Cl₉PTe in Ima2 by r2SCAN+rVV10 → shear modulus 6.3 GPa, Young's modulus 16.4 GPa, Poisson ratio 0.30, density 2.61 g/cm³, hydrostatic bulk modulus 13.7 GPa, universal anisotropy index 0.26